* CsLiNb2O6 (R32): PBE0@PBE calculated minimum direct energy gap 4.061 eV